PBEsol gives wurtzite GaN alloyed with Sc at 33.3% of cation sites, with Sc filling contiguous (0001) planes in turn (monodomain state, Ga32Sc16N48 cell at its equilibrium lattice parameters) (remark: the same calculation in r2SCAN+rVV10 missed its lab check) a piezoelectric constant d33 of 5.6 pm/V, a piezoelectric constant d31 of -2.5 pm/V, a piezoelectric constant d15 of -6.5 pm/V and a piezoelectric constant d33,f of a clamped film (along c) of 3.56 pm/V.

HSE06-D3(BJ)//r2SCAN+rVV10 predicts that the reaction H2S(g) → SH* + H* (dissociative adsorption; SH goes to the In atom and H to the P atom) at two top atoms that surface each other across a trough (bare In and bare P) on pristine InP(110) (1.47 nm² supercell) (remark: its k-points omit Γ, so the gap may be too wide) has a theoretical gap of the thin slab with its surface states (before the step) of 2.37 eV, a highest occupied level of the slab (before the step, relative to vacuum) of -5.83 eV, a lowest unoccupied level of the slab (before the step, relative to vacuum) of -3.46 eV, a theoretical gap of the thin slab with its surface states (at the transition state) of 2.37 eV and a theoretical gap of the thin slab with its surface states (with the products adsorbed) of 2.30 eV.

r2SCAN-D4//ωB97X-D3(BJ) gives ion-pair production in the gas phase (e + TaCl2(OH) → TaCl(OH)⁺ + Cl⁻ + e) (remark: not checked against measurements; a ground state's spin is unsure) a thermochemical threshold energy at 0 K of 8.61 eV.

r2SCAN+rVV10//rev-vdW-DF2 gives the reaction Ru(tmm)(CO)3* → Ru(tmm)(CO)2* + CO* on Ru(0001) precovered with 5.0 O per nm² (1.59 nm² cell, tmm: trimethylenemethane) (remark: the same calculation in rev-vdW-DF2 missed its lab check on clean surfaces' barriers; the clean surface's value is doubtful) an energy of the transition state less that on the clean surface, both relative to the gas of 0.76 eV.

r2SCAN + a wind-force scattering model gives the In solute–vacancy exchange jump into a neighboring Ag site of Ag (Fm-3m) (2.9 Å hop along (0, 0.5, 0.5) in fractional coordinates) (remark: this method missed its lab check) an electron-wind coefficient K, the wind's effective charge times the resistivity (negative if pushed along the electron flow) (current along the jump) of -257 μΩ cm.

ωB97X-D3(BJ) predicts that gaseous Ni(MeCp) (name: (methylcyclopentadienyl)nickel) has a Hirshfeld charge on the Ni atom of 0.22 e, a Hirshfeld charge on the methylcyclopentadienyl ligand of -0.22 e, a Hirshfeld spin population on the Ni atom of 0.90 and a Hirshfeld spin population on the methylcyclopentadienyl ligand of 0.10.

optB88-vdW//rev-vdW-DF2 gives the reaction acac* → CH3C(O)CC(CH3)O* + H* on Al/Ni-terminated NiAl(110) (acac: acetylacetonate) (remark: not checked against measurements) a reaction energy (each species adsorbed separately) of 0.07 eV.

r2SCAN gives Sm-substituted polar orthorhombic HfO2 with Sm on 12.5% of cation sites and 3.12% of the O sites vacant to compensate it (zero stress, single Hf28Sm4O62 SQS, single domain, axis 1 ∥ long axis, axis 3 ∥ P (fluorite reference)) (remark: not checked against measurements) a piezoelectric constant d33 of -1.1 pm/V, a piezoelectric constant d31 of -1.0 pm/V, a piezoelectric constant d32 of -2.3 pm/V, a piezoelectric constant d15 of 0.6 pm/V, a piezoelectric constant d24 of 7.9 pm/V and a piezoelectric constant d33,f of a clamped film (along c) of -2.20 pm/V.

r2SCAN on r2SCAN+rVV10 geometries gives one N2 molecule in non-crystalline Si2N2O (bottleneck of one simulation cell, ring of 6 Si + 5 N + 1 O, centred 1.88 Å from the closest atom of the pristine glass, closest contact N···O 2.18 Å) (remark: not checked against measurements; a learned potential made the glass; for the intact gas, which may also react with the glass) a barrier to permeation (highest point of the easiest path through the glass, relative to the free gas) of 3.53 eV and a barrier to diffusion (highest point of the easiest path through the glass, relative to the lowest site) of 3.57 eV.

r2SCAN ΔSCF on r2SCAN+rVV10 geometries predicts that a surface Hf atom (bonded to 6 O, and to O of the adsorbate; 3.7 Å below the adsorbate-free surface's top heavy atom) beside reacted HCHO (turned into CH3O2 (with OH from the slab, on Hf)) on amorphous HfO2 bearing 6.7 OH groups per square nanometer (coverage 0.84 × 10¹⁴ cm⁻²) (remark: its lab check passed, but had no case like this; one small patch, and a learned potential made the glass; other products may be lower; less sure for a transition metal in a compound) has a core-level Hf 4f7/2 binding-energy shift (relative to the substrate's own line) of 0.52 eV, an initial-state part of the Hf 4f7/2 shift (relative to the substrate's own line) of 0.53 eV and a final-state (screening) part of the Hf 4f7/2 shift (relative to the substrate's own line) of -0.01 eV.

r2SCAN+rVV10//rev-vdW-DF2 gives Al(CH3)2Cl adsorbed on Al-terminated RuAl(100) (remark: the same calculation in rev-vdW-DF2 missed its lab check on binding energies) a harmonic free energy of adsorption at 10 Pa (200 °C) of -0.51 eV, a harmonic free energy of adsorption at 10 Pa (300 °C) of -0.22 eV and a harmonic free energy of adsorption at 10 Pa (400 °C) of 0.07 eV.

ωB97X-D3(BJ) predicts that gaseous InMe(AsH3)⁺ (doublet, cation of: (arsine)(methyl)indium) has a Hirshfeld charge on the In atom of 0.61 e, a Hirshfeld charge on the methyl ligand of 0.01 e, a Hirshfeld charge on the arsine ligand of 0.38 e, a Hirshfeld spin population on the In atom of 0.60, a Hirshfeld spin population on the methyl ligand of 0.31 and a Hirshfeld spin population on the arsine ligand of 0.09.

HSE06 predicts that interstitial O in amorphous In-Ga-Zn oxide (In:Ga:Zn = 3:1:1) (at a site where it rests at charge 0 as a peroxide ion, with O bonded to Zn at 2.01 Å, Zn at 2.01 Å, Zn at 2.09 Å, and O bonded to Zn at 1.95 Å, In at 2.42 Å, Zn at 2.46 Å, Fermi level at the conduction band minimum, against ½O2) (remark: a learned potential made the glass; not checked against measurements, and a related check on crystals missed; one site in one model) has a formation energy (charge 0) of 1.06 eV and a formation energy (charge -2) of -0.47 eV.

r2SCAN+rVV10 gives the etch step (*O)SiF3 + HCl(g) + H2O(g) → *OH + H2O(g) + SiClF3(g) (HCl breaking the last Si-O back bond, with H2O as the proton's relay; once the site has reacted with 1 HF) on α-quartz SiO2(0001) with 9.7 geminal silanols per nm² (1.44 nm² cell) (remark: this method missed its lab check on barriers) a transition-state energy (relative to the separated reactants) of 0.21 eV and a reverse barrier (from the adsorbed products) of 0.86 eV.

r2SCAN predicts that an O atom (bonded to 2 Ga and 1 Zn; 2.69 Å from the defect) at interstitial H (charge -1; as a hydroxyl; nearest metals Ga at 2.5 Å, Ga at 2.6 Å, Ga at 2.6 Å, Ga at 2.7 Å and Ga at 2.8 Å) in a-Ga-Zn-O (cation ratio Ga:Zn = 5:1) (remark: not checked against measurements; a learned potential made the glass; metals trap two of the electrons, and in HSE06 such forms are almost never as stable as charge +1; without the cell's charged background, about 0.2 eV higher per unit of positive charge; with the core hole its sign may differ) has an initial-state O 1s binding-energy shift (relative to its element's mean in the defect-free film) of -0.14 eV and an initial-state O 1s binding-energy shift (relative to the same atom without the defect) of -0.23 eV.

r2SCAN predicts that an O atom (bonded to 2 Ga and 1 Zn; 2.84 Å from the defect) at an O vacancy holding one H (charge -1; as H on metal; the missing O was bonded to 3 Ga; nearest metals Ga at 1.8 Å, Ga at 1.9 Å, Ga at 2.3 Å, Zn at 3.1 Å and Zn at 3.2 Å) in a-Ga-Zn-O (cation ratio Ga:Zn = 1:1) (remark: not checked against measurements; a learned potential made the glass; metals trap two of the electrons, and in HSE06 such forms are almost never as stable as charge +1; without the cell's charged background, about 0.2 eV higher per unit of positive charge; with the core hole its sign may differ) has an initial-state O 1s binding-energy shift (relative to its element's mean in the defect-free film) of 0.26 eV and an initial-state O 1s binding-energy shift (relative to the same atom without the defect) of -0.02 eV.

RPBE on r2SCAN+rVV10 geometries gives lone iridium atom on a free-standing one-layer InSe membrane with one missing Se atom in the top face (remark: not checked against measurements) a barrier to pass through the sheet from its deepest site of 3.26 eV.

ωB97M-V//ωB97X-D3(BJ) predicts that formation of the MnBr(CO)3⁻ product ion from gas-phase MnBr(CO)4⁻ by CO loss (remark: not checked against measurements; the double hybrid and the other functionals disagree) has a dissociation energy at 0 K of 1.18 eV.

ωB97M-V//ωB97X-D3(BJ) gives gaseous BaCl (name: barium monochloride) a Ba 6s share of the extra electron's orbital in the relaxed anion of 87 %, a share of the extra electron's orbital in the relaxed anion that lies outside the free atoms' occupied shells of 11 % and a root-mean-square radius of the extra electron's orbital in the relaxed anion of 3.3 Å.

HSE06 gives one H substituting for O in amorphous In-Ga-Zn oxide (In:Ga:Zn = 3:2:1) (remark: a learned potential made the glass; not checked against measurements; the RPA puts such levels lower in energy; leaves out sites that trap nothing; some of its traps are shallow in r2SCAN, and may ionise in a larger cell) a standard deviation over sites of the transition level (+1/-1) of 0.16 eV and a standard deviation over sites of the transition level (+1/-1, after any downhill hop at each charge) of 0.14 eV.

a collision-limit estimate on ωB97M-V//PBE0-D3(BJ) predicts that the gas-phase reaction GeF2(OH)2 → GeF2(OH) + OH (remark: not checked against measurements) has a log10 of an upper bound on the high-pressure rate constant in s⁻¹ (200 °C) of -28.8, a log10 of an upper bound on the high-pressure rate constant in s⁻¹ (300 °C) of -20.5 and a log10 of an upper bound on the high-pressure rate constant in s⁻¹ (400 °C) of -14.8.

optB88-vdW//rev-vdW-DF2 predicts that the reaction Mo(acac)3(g) + 7/3 BH3(g) → Mo(s) + 7/3 BH2OC(CH3)(CHC(CH3)(O))(g) + 4/3 C2H4(g) + 2/3 CO2(g) + 5/6 H2(g) (acac: acetylacetonate) (remark: this method missed its lab check, putting depositions too far uphill) has an electronic reaction energy of -2.40 eV, a reaction free energy with each gas at 1 bar (200 °C) of -3.64 eV, a reaction free energy with each gas at 1 bar (300 °C) of -3.90 eV and a reaction free energy with each gas at 1 bar (400 °C) of -4.16 eV.

r2SCAN predicts that Ca on Al's site in wurtzite AlN (P63mc) (net spin 1 μB at charge 0 and 0 μB at charge -1) (remark: such values missed their lab check) has an emission width at 0 K (electron capture at charge 0) of 0.51 eV.

PBE0-D3(BJ) gives the gas-phase reaction GaH2(SH) → GaH2 + SH (remark: not checked against measurements) a bond dissociation enthalpy at 298 K of 365.3 kJ/mol and a reaction entropy at 298 K and 1 bar of 143 J/(mol K).

CCSD(T)//ωB97X-D3(BJ) predicts that gaseous MnOBr2 (name: dibromooxomanganese) (remark: not checked against measurements; spin-contaminated) has a vertical ionization energy of 10.41 eV, an adiabatic ionization energy (the cation is rearranged) of 9.95 eV and a vertical electron affinity of 3.00 eV.

r2SCAN with HSE06 band edges predicts that the Rh_Ti defect in anatase TiO2 (I41/amd) (remark: less sure for a partly filled d or f shell; the host's gap is unsure) has a transition level above valence band (+2/+1) of 1.18 eV, a transition level below conduction band (+2/+1) of 2.46 eV, a transition level above valence band (+1/0) of 1.57 eV, a transition level below conduction band (+1/0) of 2.07 eV, a transition level above valence band (0/-1) of 2.10 eV and a transition level below conduction band (0/-1) of 1.54 eV.

transition-state theory on RPBE//r2SCAN+rVV10 predicts that the reaction N-SiCl3* + NH3 → N-SiCl2(NH2)* + HCl (co-reactant's ligand exchange; following N-H* + SiCl4 → N-SiCl3* + HCl; the grafted Si is bonded to one NH of the surface) on β-Si3N4(0001) with 6.0 NH2 and 6.0 NH per nm² (1.50 nm² cell) (remark: r2SCAN+rVV10 missed its lab check on barriers; the products lie above the transition state) has a log10 of the rate of crossing the barrier in s⁻¹ (from the gas at 1 Torr, per free site, 100 °C) of -8.3, a log10 of the rate of crossing the barrier in s⁻¹ (from the gas at 1 Torr, per free site, 200 °C) of -6.3, a log10 of the rate of crossing the barrier in s⁻¹ (from the gas at 1 Torr, per free site, 300 °C) of -4.9 and a log10 of the rate of crossing the barrier in s⁻¹ (from the gas at 1 Torr, per free site, 400 °C) of -4.0.

ωB97M-V/SMD//B3LYP-D4 gives the reaction of HF with the hafnium silicate model compound HfF3-OSi(OH)3 to break the Hf–O bond under aqueous conditions (3 added explicit waters, c(etchant) = 1 mol/L, via initial addition of the new group to the metal) (remark: this method missed its lab check; in ωB97M-V/SMD it lies below a neighboring minimum, so is no barrier from that side; includes the metal's uptake of water; the metal may hold too few waters; forms with a further bridge, which can be much lower, were left out) a Gibbs energy of the second transition state relative to the separated reactants (H transfer, 25 °C) of -45.0 kJ/mol and a Gibbs energy of the third transition state relative to the separated reactants (H transfer, 25 °C) of -84.5 kJ/mol.

PBEsol gives aluminum at the Mo(110)//bcc Ta(110) coincidence interphase boundary (areal solute density 1/0.63 nm⁻², commensurate 9:8 surface cells, θ = 19.5°, ε(Ta) = 1.1%, 1.1%) (remark: the same calculation in r2SCAN missed its lab check; an idealized interface, with no sites tried inside the Ta; an atom of the conductor has entered the other material) a Rice-Wang change in the work of separation per solute atom (negative if embrittling) (solute on the Mo fracture surface) of -1.15 eV.

r2SCAN on HSE06 geometries predicts that Cu on C's site in C (Fd-3m) (charge -1, spin 1, about C2v symmetry) has a net spin on all the C atoms of 1.42 electrons and a net spin on all the Cu atoms of 0.58 electrons.

B2GP-PLYP-D3(BJ)//ωB97X-D3(BJ) gives the gas-phase dissociative ionization e⁻ + MoH2Cl3 → MoHCl3⁺ + H + 2 e⁻ (remark: not checked against measurements) a thermochemical threshold energy at 0 K of 10.61 eV.

binary-encounter-Bethe (BEB) theory on Hartree-Fock orbitals with an ωB97M-V threshold gives gaseous SiMe3(CH2tBu) (name: trimethyl(neopentyl)silane) (remark: not checked against measurements) a total electron-impact ionization cross section at 70 eV of 25.0 Å², a total electron-impact ionization cross section at 100 eV of 24.3 Å², a total electron-impact ionization cross section at 200 eV of 19.1 Å², a total electron-impact ionization cross section at 500 eV of 11.0 Å² and a total electron-impact ionization cross section at 1000 eV of 6.66 Å².